Within r2SCAN, an In atom (bonded to 6 O; to 5 O without the defect; 2.84 Å from the defect) at two interstitial H from a split H2 (charge 0; as one H on metal and a hydroxyl; the metals nearest to either H are In at 1.9 Å, In at 2.0 Å, In at 2.5 Å, In at 2.6 Å and In at 2.7 Å) in amorphous phase of In-Ga-Zn-O with 10:1:1 cation stoichiometry (remark: such values missed their lab check, which had only other elements; a learned potential made the glass) is found to have a quadrupole coupling C_Q of ¹¹⁵In of 305 MHz and a field-gradient asymmetry η of 0.51.

Within HSE06 on r2SCAN geometries, an In atom (bonded to 6 O at 2.16 to 2.24 Å) in amorphous In-Zn mixed oxide with a molar In-to-Zn ratio of 1:5 (defect-free, quenched sample 3) (remark: such values missed their lab check, which had only other elements; a learned potential made the glass) is found to have a quadrupole coupling C_Q of ¹¹⁵In of 185 MHz.

Within r2SCAN, an In atom (with a share of the trapped electrons; neighbours O at 2.05, 2.16, 2.27 and 2.29 Å; nearest metal Ga at 2.57 Å; 3.15 Å from the defect) at interstitial H (charge -1; as a hydroxyl; nearest metals Ga at 2.3 Å, Zn at 2.5 Å, Zn at 2.8 Å, Ga at 2.9 Å and In at 2.9 Å) in amorphous In-Ga-Zn oxide (In:Ga:Zn = 2:3:1) (remark: such values missed their lab check, which had only other elements; a learned potential made the glass; it may ionize in a larger cell; metals trap two of the electrons, and in HSE06 such forms are almost never as stable as charge +1) is found to have a quadrupole coupling C_Q of ¹¹⁵In of -396 MHz and a field-gradient asymmetry η of 0.36.

An In atom (bonded to 5 O; 2.94 Å from the defect) at an O vacancy (charge 0; the missing O was bonded to 4 In; nearest metals In at 1.8 Å, In at 1.9 Å, In at 2.2 Å, In at 2.9 Å and In at 3.5 Å) in In2O3 (amorphous) was studied in LAK on r2SCAN geometries (remark: such values missed their lab check, which had only other elements; a learned potential made the glass; it may ionize in a larger cell), where its quadrupole coupling C_Q of ¹¹⁵In equals -389 MHz.

Within r2SCAN, an In atom (bonded to 6 O at 2.07 to 2.41 Å) in amorphous In-Ga-Zn oxide (In:Ga:Zn = 4:1:1) (defect-free, quenched sample 6) (remark: such values missed their lab check, which had only other elements; a learned potential made the glass; the sign means little, as η is near 1) is found to have a quadrupole coupling C_Q of ¹¹⁵In of -256 MHz and a field-gradient asymmetry η of 0.92.

Within LAK on r2SCAN geometries, an In atom (with a share of the trapped electrons; neighbours O at 2.07, 2.17 and 2.18 Å; nearest metal In at 2.89 Å; 1.57 Å from the defect) at an O vacancy with one H 2.6 Å away (charge -1; as H on metal; the missing O was bonded to 2 In and 2 Zn; the metals nearest to the vacant site are In at 1.6 Å, In at 1.9 Å, Zn at 2.6 Å, Zn at 2.7 Å and Zn at 2.9 Å) in amorphous phase of In-Ga-Zn-O with 5:1:6 cation stoichiometry (remark: such values missed their lab check, which had only other elements; a learned potential made the glass; it may ionize in a larger cell; metals trap two of the electrons, and in HSE06 such forms are almost never as stable as charge +1) is found to have a quadrupole coupling C_Q of ¹¹⁵In of -390 MHz and a field-gradient asymmetry η of 0.68.

Within r2SCAN, an In atom (bonded to 6 O at 2.11 to 2.54 Å) in amorphous In-Zn mixed oxide with a molar In-to-Zn ratio of 5:1 (defect-free, quenched sample 5) (remark: such values missed their lab check, which had only other elements; a learned potential made the glass) is found to have a quadrupole coupling C_Q of ¹¹⁵In of -253 MHz and a field-gradient asymmetry η of 0.52.

Within HSE06 on r2SCAN geometries, an In atom (bonded to 4 O; to 5 O without the defect; 3.67 Å from the defect) at interstitial H (charge +1; as a hydroxyl; nearest metals Ga at 2.4 Å, Zn at 2.4 Å, Zn at 2.7 Å, In at 3.0 Å and In at 3.2 Å) in amorphous phase of In-Ga-Zn-O with 3:1:1 cation stoichiometry (remark: such values missed their lab check, which had only other elements; a learned potential made the glass) is found to have a quadrupole coupling C_Q of ¹¹⁵In of 402 MHz.

Within r2SCAN, an In atom (bonded to 6 O; 3.60 Å from the defect) at interstitial H (charge -1; as H on metal; nearest metals In at 1.7 Å, Ga at 2.5 Å, Ga at 3.1 Å, Ga at 3.1 Å and In at 3.2 Å) in amorphous phase of In-Ga-Zn-O with 1:2:1 cation stoichiometry (remark: such values missed their lab check, which had only other elements; a learned potential made the glass; usually not the lowest form at this charge) is found to have a quadrupole coupling C_Q of ¹¹⁵In of 245 MHz and a field-gradient asymmetry η of 0.58.

An In atom (with a share of the trapped electrons; neighbours O at 2.19, 2.19, 2.37 and 2.38 Å; nearest metal Ga at 2.64 Å; 4.89 Å from the defect) at an O vacancy holding one H (charge -1; as H on metal; the missing O was bonded to 1 In, 1 Ga and 1 Zn; nearest metals Zn at 1.7 Å, In at 2.0 Å, Ga at 2.6 Å, Ga at 3.4 Å and Ga at 3.6 Å) in melt-quenched amorphous InGaZnO4 (quench rate 3 K/ps) was studied in r2SCAN (remark: such values missed their lab check, which had only other elements; a learned potential made the glass; metals trap two of the electrons, and in HSE06 such forms are almost never as stable as charge +1; the sign means little, as η is near 1), where its quadrupole coupling C_Q of ¹¹⁵In equals -412 MHz and its field-gradient asymmetry η equals 0.97.

Within r2SCAN, an In atom (bonded to 5 O at 2.05 to 2.23 Å) in amorphous In-Zn mixed oxide with a molar In-to-Zn ratio of 2:1 (defect-free, quenched sample 3) (remark: such values missed their lab check, which had only other elements; a learned potential made the glass) is found to have a quadrupole coupling C_Q of ¹¹⁵In of -223 MHz and a field-gradient asymmetry η of 0.56.

An In atom (with a share of the trapped electrons; neighbours O at 2.08, 2.11 and 2.28 Å; nearest metal In at 2.82 Å; 3.17 Å from the defect) at interstitial H (charge -1; as a hydroxyl; nearest metals In at 2.6 Å, In at 2.7 Å, In at 3.2 Å, In at 3.2 Å and In at 3.4 Å) in amorphous In-Zn mixed oxide with a molar In-to-Zn ratio of 1:1 was studied in r2SCAN (remark: such values missed their lab check, which had only other elements; a learned potential made the glass; it may ionize in a larger cell; metals trap two of the electrons, and in HSE06 such forms are almost never as stable as charge +1), where its quadrupole coupling C_Q of ¹¹⁵In equals 360 MHz and its field-gradient asymmetry η equals 0.81.

Within LAK on r2SCAN geometries, an In atom (with a share of the trapped electrons; neighbours O at 2.07, 2.19, 2.25, 2.29 and 2.43 Å; nearest metal In at 2.86 Å; 2.15 Å from the defect) at an O vacancy holding one H (charge -1; as H on metal; the missing O was bonded to 3 In and 1 Ga; nearest metals In at 1.9 Å, Ga at 2.1 Å, In at 2.1 Å, In at 2.6 Å and In at 3.3 Å) in amorphous In-Ga mixed oxide with a molar In-to-Ga ratio of 2:1 (remark: such values missed their lab check, which had only other elements; a learned potential made the glass; the structure isn't a minimum in HSE06; it may ionize in a larger cell; metals trap two of the electrons, and in HSE06 such forms are almost never as stable as charge +1) is found to have a quadrupole coupling C_Q of ¹¹⁵In of -233 MHz and a field-gradient asymmetry η of 0.74.

Within r2SCAN, an In atom (neighbours O at 2.07, 2.11, 2.12, 2.22 and 2.52 Å; nearest metal Zn at 3.02 Å; 3.57 Å from the defect) at an O vacancy (charge +2; the missing O was bonded to 3 In and 1 Zn; nearest metals In at 2.1 Å, In at 2.4 Å, In at 2.7 Å, Zn at 2.8 Å and Zn at 3.4 Å) in amorphous phase of In-Ga-Zn-O with 2:1:3 cation stoichiometry (remark: such values missed their lab check, which had only other elements; a learned potential made the glass; includes a lasting rearrangement of the glass) is found to have a quadrupole coupling C_Q of ¹¹⁵In of -227 MHz and a field-gradient asymmetry η of 0.63.

Within HSE06 on r2SCAN geometries, an In atom (bonded to 4 O; 2.73 Å from the defect) at interstitial H (charge +1; as a hydroxyl; nearest metals Ga at 2.4 Å, In at 2.6 Å, In at 2.7 Å, In at 2.9 Å and In at 3.1 Å) in amorphous In-Ga mixed oxide with a molar In-to-Ga ratio of 3:1 (remark: such values missed their lab check, which had only other elements; a learned potential made the glass) is found to have a quadrupole coupling C_Q of ¹¹⁵In of 234 MHz.

Within HSE06 on r2SCAN geometries, an In atom (bonded to 6 O at 2.10 to 2.22 Å) in amorphous In-Ga mixed oxide with a molar In-to-Ga ratio of 1:2 (defect-free, quenched sample 6) (remark: such values missed their lab check, which had only other elements; a learned potential made the glass) is found to have a quadrupole coupling C_Q of ¹¹⁵In of 132 MHz.

Within LAK on r2SCAN geometries, an In atom (bonded to 5 O; 3.74 Å from the defect) at interstitial H (charge +1; as a hydroxyl; nearest metals Ga at 2.3 Å, Ga at 2.5 Å, In at 2.7 Å, In at 2.8 Å and Ga at 3.3 Å) in amorphous In-Ga oxide (In:Ga = 1:1) (remark: such values missed their lab check, which had only other elements; a learned potential made the glass; includes a lasting rearrangement of the glass; the sign means little, as η is near 1) is found to have a quadrupole coupling C_Q of ¹¹⁵In of 127 MHz.

An In atom (bonded to 6 O; 3.57 Å from the defect) at interstitial H (charge -1; as H on metal; nearest metals Ga at 1.6 Å, In at 2.6 Å, Ga at 2.7 Å, Zn at 2.7 Å and Ga at 2.8 Å) in amorphous phase of In-Ga-Zn-O with 2:1:1 cation stoichiometry was studied in r2SCAN (remark: such values missed their lab check, which had only other elements; a learned potential made the glass; usually not the lowest form at this charge), where its quadrupole coupling C_Q of ¹¹⁵In equals 169 MHz and its field-gradient asymmetry η equals 0.23.